Relaxed structures from a DFT study of Fe on B's site at the B core of the 90° Shockley partial in BAs (F-43m)

They can include metastable forms and reference structures, such as a clean host or a free molecule. Learned potentials proposed many of the starting structures, and made any amorphous part.

The defect in the dipole's cell (As288B287Fe, net moment 1 μB), relaxed in r2SCAN:
576
Lattice="16.5858 -16.6472 0.0114 18.557 16.6472 -0.0169 0 0 13.5337" pbc="T T T"
As 17.327 -14.206 0.024
B 19.237 -13.494 0.023
As 13.286 -11.446 0.017
As 19.15 -11.423 0.017
B 15.237 -10.74 0.019
B 21.065 -10.701 0.01
As 9.281 -8.686 0.016
As 15.203 -8.659 0.015
As 21.037 -8.648 0.009
B 17.16 -7.967 0.014
As 17.179 -5.891 0.015
As 22.983 -5.916 0.004
B 24.926 -5.264 0.02
B 7.26 -5.171 0.01
B 13.264 -5.182 0.011
B 19.141 -5.201 0.012
As 24.957 -3.22 0.025
As 7.192 -3.077 0.003
As 13.344 -3.096 0.011
As 19.223 -3.127 0.014
B 3.217 -2.429 0.024
B 15.356 -2.418 0.012
B 21.19 -2.443 0.006
As 15.575 -0.344 0.025
B 0.992 0.354 0.035
B 17.557 0.351 0.008
As 17.796 2.423 0.01
As 29.996 2.369 0.015
B 25.815 2.998 0.022
B 19.783 3.119 0.009
B 31.936 3.124 0.01
B 14.036 3.188 -0.006
As 25.844 5.121 0.01
As 14.08 5.236 0.001
As 19.89 5.193 0.007
B 27.837 5.837 0.003
B 16.024 5.908 0.003
B 21.873 5.876 0.009
As 16.055 7.969 0.003
As 21.906 7.961 0.006
B 12.191 8.644 0.009
B 17.997 8.662 0.002
B 23.877 8.653 0.009
As 12.182 10.685 0.023
As 17.978 10.733 0
As 23.861 10.75 0.003
B 14.105 11.382 -0.007
B 19.916 11.433 0.001
As 19.839 13.509 0.001
B 15.942 14.182 -0.007
B 26.891 -2.591 0.084
As 2.991 -0.338 0.066
B 6.737 0.393 0.073
As 27.113 -0.59 0.318
B 11.613 0.574 0.316
B 9.947 0.558 1.022
As 9.137 2.478 1.522
As 10.306 -3.012 1.593
As 29.459 -0.535 1.565
B 7.356 5.974 1.642
As 14.409 -14.217 1.71
B 16.333 -13.501 1.714
As 16.236 -11.43 1.709
As 22.034 -11.392 1.693
B 12.255 -10.788 1.707
B 18.171 -10.73 1.708
As 12.236 -8.676 1.7
As 18.136 -8.659 1.705
As 23.928 -8.642 1.678
B 8.291 -7.968 1.708
B 14.211 -7.973 1.708
B 20.077 -7.961 1.702
B 25.872 -7.998 1.696
As 25.872 -5.97 1.703
As 14.23 -5.88 1.709
As 20.093 -5.897 1.702
As 8.291 -5.842 1.697
B 27.803 -5.312 1.745
B 16.212 -5.197 1.708
B 22.041 -5.217 1.698
B 10.281 -5.131 1.651
As 22.108 -3.15 1.699
As 4.245 -3.103 1.718
As 16.294 -3.117 1.712
B 29.698 -2.562 1.692
B 24.058 -2.491 1.71
B 6.202 -2.364 1.73
B 12.386 -2.361 1.684
B 18.28 -2.427 1.705
As 18.465 -0.352 1.706
As 24.201 -0.405 1.68
B 20.451 0.341 1.685
B 33.237 0.345 1.686
B 14.697 0.362 1.729
As 14.901 2.436 1.701
As 20.735 2.41 1.698
As 3.634 2.455 1.71
B 28.872 2.972 1.701
B 16.863 3.126 1.703
B 22.773 3.078 1.697
B 5.511 3.2 1.69
Fe 11.152 3.226 1.692
As 28.826 5.111 1.694
As 16.964 5.198 1.698
As 22.855 5.166 1.699
As 11.2 5.404 1.694
B 24.859 5.828 1.712
B 18.927 5.892 1.698
B 13.161 5.95 1.696
As 24.878 7.95 1.7
As 13.166 7.99 1.702
As 18.966 7.968 1.696
B 15.098 8.666 1.696
B 20.925 8.663 1.696
As 15.075 10.72 1.694
As 20.911 10.746 1.694
B 16.997 11.423 1.691
B 22.866 11.456 1.695
As 16.922 13.49 1.686
B 18.833 14.201 1.69
As 18.62 16.291 1.698
As 27.797 -3.281 1.776
As 12.737 -0.292 1.778
B 3.964 0.377 1.77
As 26.732 2.301 1.759
As 6.033 -0.264 1.868
B 26.164 0.276 1.887
As 9.853 -0.25 3.052
B 9.403 -2.308 3.294
B 30.272 0.304 3.316
B 8.322 3.304 3.282
As 8.32 5.319 3.316
As 17.331 -14.205 3.405
B 19.238 -13.489 3.409
As 13.282 -11.452 3.397
As 19.149 -11.424 3.4
B 15.236 -10.745 3.399
B 21.068 -10.717 3.393
As 9.279 -8.688 3.397
As 15.203 -8.664 3.397
As 21.036 -8.661 3.391
B 11.25 -7.959 3.387
B 17.16 -7.97 3.396
B 22.967 -7.976 3.378
As 17.18 -5.895 3.396
As 22.971 -5.937 3.387
As 11.258 -5.84 3.371
B 24.913 -5.312 3.389
B 13.253 -5.166 3.401
B 19.141 -5.203 3.394
B 7.31 -5.114 3.398
As 24.927 -3.293 3.392
As 30.64 -3.202 3.399
As 13.311 -3.072 3.413
As 19.222 -3.131 3.394
As 7.296 -2.976 3.394
B 3.2 -2.433 3.401
B 15.339 -2.411 3.409
B 21.184 -2.445 3.39
As 21.341 -0.369 3.379
As 32.294 -0.379 3.352
As 2.972 -0.341 3.417
As 15.551 -0.337 3.449
B 23.293 0.3 3.354
B 0.997 0.356 3.393
B 17.554 0.352 3.42
As 17.797 2.424 3.397
As 23.711 2.36 3.414
As 29.973 2.376 3.374
As 6.445 2.559 3.409
B 13.997 3.142 3.398
B 19.788 3.118 3.391
B 31.928 3.116 3.377
As 25.842 5.121 3.428
As 14.063 5.208 3.393
As 19.893 5.196 3.389
B 27.839 5.833 3.393
B 16.013 5.891 3.39
B 21.879 5.88 3.388
B 10.237 5.991 3.397
As 10.247 8.015 3.395
As 16.049 7.957 3.387
As 21.914 7.971 3.386
B 12.195 8.645 3.398
B 17.991 8.656 3.387
B 23.891 8.671 3.388
As 12.189 10.679 3.412
As 17.974 10.728 3.383
As 23.887 10.783 3.383
B 14.104 11.39 3.392
B 19.91 11.428 3.384
As 19.831 13.502 3.38
B 15.942 14.184 3.375
B 26.827 -2.594 3.486
B 11.805 0.329 3.48
As 12.082 2.389 3.505
B 25.813 3 3.465
B 6.925 0.566 3.697
As 26.522 -0.59 3.762
B 8.569 0.558 4.411
As 24.235 -0.559 4.93
As 9.181 2.52 4.935
As 10.292 -3.015 5.047
As 29.494 -0.41 5.046
B 7.363 5.965 5.035
As 14.395 -14.22 5.09
B 16.326 -13.507 5.096
As 16.232 -11.434 5.093
As 22.031 -11.383 5.095
B 12.281 -10.753 5.088
B 18.168 -10.734 5.092
As 12.252 -8.659 5.08
As 18.132 -8.664 5.089
As 23.932 -8.642 5.068
B 8.289 -7.972 5.09
B 14.221 -7.964 5.087
B 20.072 -7.969 5.084
B 25.868 -7.973 5.094
As 14.239 -5.878 5.086
As 20.087 -5.909 5.085
As 25.872 -5.945 5.096
As 8.29 -5.85 5.087
B 27.81 -5.301 5.114
B 16.219 -5.196 5.088
B 22.031 -5.237 5.079
B 10.274 -5.134 5.068
As 27.8 -3.27 5.142
As 22.084 -3.187 5.08
As 4.224 -3.123 5.085
As 16.307 -3.12 5.091
B 24.026 -2.573 5.073
B 29.665 -2.504 5.08
B 6.159 -2.37 5.084
B 12.342 -2.376 5.136
B 18.293 -2.426 5.088
As 18.493 -0.352 5.099
B 20.472 0.346 5.081
B 33.234 0.344 5.053
B 3.846 0.372 5.122
As 26.987 2.341 5.148
As 14.901 2.433 5.107
As 20.732 2.416 5.087
As 3.628 2.461 5.093
B 16.87 3.124 5.09
B 22.751 3.095 5.086
B 28.956 3.081 5.09
B 5.507 3.221 5.103
B 11.117 3.177 5.097
As 11.178 5.237 5.066
As 16.965 5.197 5.083
As 22.848 5.178 5.084
As 28.879 5.169 5.081
B 13.121 5.902 5.081
B 18.929 5.889 5.081
B 24.847 5.853 5.096
As 13.148 7.952 5.084
As 18.966 7.964 5.079
As 24.872 7.961 5.084
B 15.086 8.641 5.077
B 20.924 8.656 5.079
As 15.075 10.697 5.074
As 20.906 10.738 5.075
B 16.994 11.418 5.074
B 22.858 11.442 5.075
As 16.925 13.49 5.069
B 18.84 14.2 5.073
As 18.637 16.292 5.066
As 5.798 -0.287 5.174
B 14.582 0.363 5.158
As 12.51 -0.297 5.278
B 27.535 0.299 5.277
As 8.673 -0.269 6.412
B 9.136 -2.333 6.667
As 21.436 -0.377 6.737
B 23.487 0.303 6.715
B 30.411 0.298 6.723
As 23.757 2.37 6.747
B 8.338 3.26 6.665
As 8.32 5.287 6.717
As 17.327 -14.206 6.792
B 19.235 -13.493 6.793
As 13.286 -11.446 6.783
As 19.151 -11.422 6.785
B 15.238 -10.74 6.785
B 21.066 -10.698 6.781
As 9.282 -8.684 6.783
As 15.204 -8.659 6.782
As 21.039 -8.645 6.778
B 11.256 -7.968 6.769
B 17.161 -7.966 6.781
B 22.974 -7.957 6.763
As 11.272 -5.862 6.753
As 17.181 -5.89 6.782
As 22.987 -5.909 6.773
B 24.932 -5.251 6.787
B 7.257 -5.173 6.777
B 13.267 -5.188 6.781
B 19.144 -5.201 6.779
As 24.968 -3.201 6.795
As 30.644 -3.22 6.758
As 7.19 -3.081 6.771
As 13.349 -3.105 6.788
As 19.229 -3.127 6.78
B 3.216 -2.43 6.791
B 15.36 -2.422 6.783
B 21.201 -2.447 6.772
As 32.357 -0.376 6.752
As 2.992 -0.339 6.834
As 15.582 -0.347 6.8
B 17.566 0.349 6.781
B 0.993 0.354 6.802
B 6.741 0.394 6.846
As 17.801 2.422 6.782
As 29.997 2.37 6.78
As 6.484 2.489 6.776
As 12.067 2.547 6.812
B 25.828 3.012 6.791
B 19.79 3.117 6.779
B 31.937 3.124 6.776
B 14.001 3.18 6.778
As 25.85 5.129 6.777
As 14.078 5.23 6.776
As 19.892 5.193 6.775
B 27.841 5.841 6.769
B 16.021 5.906 6.773
B 21.875 5.874 6.777
B 10.247 5.952 6.751
As 10.25 7.985 6.76
As 16.053 7.966 6.772
As 21.906 7.96 6.773
B 12.192 8.638 6.775
B 17.995 8.661 6.769
B 23.876 8.652 6.776
As 12.185 10.675 6.788
As 17.977 10.732 6.767
As 23.86 10.749 6.77
B 14.106 11.377 6.759
B 19.915 11.432 6.768
As 19.839 13.508 6.768
B 15.945 14.18 6.758
B 26.912 -2.581 6.855
As 27.217 -0.581 7.115
B 11.602 0.563 7.074
B 9.949 0.562 7.764
As 29.484 -0.552 8.327
As 9.323 2.54 8.293
As 23.93 -8.643 8.446
B 10.281 -5.13 8.417
As 10.305 -3.012 8.359
B 20.499 0.339 8.45
B 11.17 3.312 8.449
B 7.36 5.973 8.409
As 14.408 -14.216 8.477
B 16.332 -13.501 8.481
As 16.236 -11.429 8.476
As 22.037 -11.393 8.46
B 12.257 -10.786 8.474
B 18.171 -10.729 8.474
As 12.237 -8.676 8.467
As 18.137 -8.658 8.472
B 8.292 -7.967 8.476
B 14.213 -7.975 8.476
B 20.078 -7.957 8.469
B 25.871 -7.995 8.461
As 25.872 -5.965 8.472
As 14.234 -5.883 8.477
As 20.098 -5.893 8.47
As 8.291 -5.842 8.464
B 27.808 -5.324 8.504
B 16.215 -5.198 8.476
B 22.047 -5.211 8.466
As 27.809 -3.302 8.543
As 4.244 -3.105 8.485
As 16.301 -3.118 8.48
As 22.12 -3.144 8.47
B 29.706 -2.578 8.458
B 24.074 -2.481 8.482
B 6.2 -2.367 8.497
B 12.388 -2.363 8.454
B 18.291 -2.428 8.473
As 18.494 -0.355 8.467
As 24.256 -0.401 8.467
As 12.733 -0.292 8.541
B 33.237 0.345 8.453
B 3.965 0.376 8.537
B 14.696 0.363 8.497
As 26.746 2.313 8.526
As 14.906 2.439 8.469
As 20.753 2.408 8.462
As 3.636 2.455 8.475
B 28.873 2.978 8.468
B 16.867 3.128 8.47
B 22.789 3.072 8.465
B 5.511 3.198 8.455
As 28.83 5.115 8.461
As 16.967 5.199 8.464
As 22.861 5.163 8.465
As 11.204 5.315 8.457
B 24.862 5.83 8.48
B 13.142 5.939 8.463
B 18.929 5.892 8.465
As 13.159 7.975 8.468
As 18.966 7.968 8.462
As 24.879 7.951 8.468
B 15.09 8.66 8.462
B 20.926 8.662 8.463
As 15.073 10.715 8.461
As 20.91 10.745 8.461
B 16.995 11.42 8.458
B 22.865 11.455 8.462
As 16.921 13.487 8.453
B 18.832 14.199 8.457
As 18.62 16.291 8.464
As 6.031 -0.268 8.635
B 26.228 0.284 8.652
As 9.845 -0.243 9.794
B 8.34 3.281 10.01
B 22.967 -7.972 10.143
As 11.258 -5.839 10.137
B 9.403 -2.304 10.058
As 32.29 -0.381 10.116
B 30.262 0.306 10.09
As 29.969 2.378 10.143
As 12.031 2.477 10.111
B 31.926 3.115 10.145
As 8.328 5.304 10.08
B 10.247 5.978 10.137
As 19.829 13.502 10.148
B 15.942 14.182 10.143
As 17.328 -14.205 10.171
B 19.235 -13.489 10.171
As 13.282 -11.452 10.164
As 19.149 -11.423 10.165
B 15.236 -10.745 10.166
B 21.067 -10.714 10.156
As 9.28 -8.687 10.165
As 15.204 -8.664 10.165
As 21.036 -8.658 10.157
B 11.25 -7.958 10.154
B 17.161 -7.969 10.164
As 17.183 -5.893 10.164
As 22.975 -5.931 10.156
B 24.913 -5.296 10.157
B 13.254 -5.168 10.167
B 19.144 -5.2 10.162
B 7.309 -5.114 10.165
As 24.939 -3.271 10.169
As 30.642 -3.204 10.171
As 13.314 -3.074 10.175
As 19.231 -3.128 10.162
As 7.297 -2.977 10.159
B 26.852 -2.599 10.236
B 3.198 -2.434 10.168
B 15.343 -2.412 10.174
B 21.195 -2.44 10.161
As 21.379 -0.366 10.156
As 2.971 -0.342 10.182
As 15.559 -0.338 10.207
B 23.343 0.295 10.16
B 0.995 0.356 10.16
B 11.787 0.391 10.211
B 17.567 0.351 10.178
As 17.808 2.424 10.156
As 23.723 2.357 10.187
As 6.461 2.557 10.158
B 25.817 3.002 10.233
B 13.978 3.146 10.154
B 19.797 3.116 10.153
As 25.845 5.122 10.195
As 14.066 5.212 10.152
As 19.897 5.195 10.153
B 27.84 5.834 10.161
B 16.015 5.893 10.154
B 21.882 5.878 10.154
As 10.25 8.002 10.15
As 16.048 7.958 10.152
As 21.916 7.97 10.152
B 12.194 8.643 10.163
B 17.991 8.656 10.153
B 23.892 8.67 10.155
As 12.189 10.675 10.179
As 17.973 10.728 10.15
As 23.887 10.782 10.15
B 14.103 11.388 10.159
B 19.91 11.427 10.151
As 26.615 -0.595 10.46
B 6.922 0.562 10.458
B 8.567 0.555 11.161
As 9.183 2.516 11.683
As 12.252 -8.659 11.847
As 23.932 -8.644 11.831
B 25.867 -7.974 11.845
B 22.03 -5.231 11.848
B 10.274 -5.132 11.834
As 10.294 -3.012 11.807
B 6.159 -2.371 11.848
As 24.271 -0.527 11.794
As 29.489 -0.409 11.825
B 20.468 0.346 11.845
B 33.229 0.344 11.822
As 14.909 2.438 11.841
B 16.876 3.125 11.844
B 5.501 3.222 11.842
B 11.114 3.188 11.773
As 11.176 5.246 11.82
As 16.968 5.199 11.845
As 28.878 5.167 11.848
B 13.122 5.906 11.842
B 18.931 5.889 11.846
B 7.363 5.961 11.793
As 13.148 7.956 11.85
As 18.967 7.965 11.844
B 15.086 8.643 11.844
B 20.925 8.656 11.845
As 15.074 10.698 11.842
As 20.906 10.738 11.841
B 16.994 11.419 11.841
B 22.858 11.442 11.841
As 16.924 13.491 11.838
B 18.839 14.2 11.84
As 18.635 16.293 11.832
As 14.394 -14.22 11.858
B 16.325 -13.508 11.863
As 16.231 -11.434 11.86
As 22.029 -11.383 11.855
B 12.28 -10.754 11.856
B 18.167 -10.734 11.858
As 18.132 -8.664 11.856
B 8.289 -7.972 11.857
B 14.22 -7.964 11.854
B 20.072 -7.968 11.851
As 14.239 -5.878 11.853
As 20.088 -5.907 11.853
As 25.87 -5.945 11.859
As 8.29 -5.849 11.853
B 27.808 -5.3 11.881
B 16.219 -5.196 11.854
As 27.799 -3.269 11.906
As 22.094 -3.178 11.853
As 4.224 -3.124 11.852
As 16.307 -3.12 11.856
B 24.031 -2.546 11.851
B 29.663 -2.502 11.851
B 12.339 -2.367 11.885
B 18.293 -2.426 11.853
As 18.493 -0.352 11.86
As 5.796 -0.29 11.935
B 3.844 0.372 11.887
B 14.584 0.369 11.912
As 26.984 2.334 11.913
As 20.731 2.416 11.852
As 3.624 2.46 11.852
B 22.749 3.096 11.853
B 28.952 3.079 11.859
As 22.848 5.178 11.851
B 24.846 5.852 11.863
As 24.872 7.96 11.851
As 12.505 -0.278 12.002
B 27.535 0.297 12.029
As 8.674 -0.265 13.17
B 9.145 -2.333 13.435
As 12.129 2.51 13.41
B 8.306 3.267 13.385
B 11.254 -7.969 13.536
B 22.972 -7.961 13.526
As 11.271 -5.861 13.519
As 30.64 -3.215 13.53
As 21.39 -0.369 13.524
As 32.351 -0.375 13.521
B 23.39 0.299 13.493
B 30.408 0.299 13.499
As 23.73 2.361 13.521
As 6.452 2.486 13.523
As 8.312 5.294 13.483
B 10.235 5.963 13.494
As 10.246 7.997 13.519
